DFT results

| crystal | experiment | functional | effective mass of electrons [mₑ] |
|---|---|---|---|
| cubic CdF$_2$ | electron mass = 0.4 m_e | WC | 0.37 |